DFT results

Compound & Space group & Theory & Result \\
\hline
ZnCdTe$_2$ & P$\bar{4}$m2 & PBE+D3(BJ) & electron band mass 0.07 m_e \\
Mg$_5$SSe$_2$Te$_2$ & Imm2 & PBEsol & formation enthalpy -1.07 eV per atom \\